Computed values

GW (G₀W₀@r2SCAN) predicts that the neutral As self-interstitial (As_i) in Ga5As4Sb [I-4] (cell size N_atoms = 40) has a calculated largest eigenvalue gap in the neighborhood of the Fermi level of 0.478 eV and a calculated electronic gap between occupied and empty levels of 0.478 eV.
B3LYP gives CsPdCl3 [Ibam] a calculated largest eigenvalue gap in the neighborhood of the Fermi level of 3.430 eV and a calculated electronic gap between occupied and empty levels of 3.430 eV.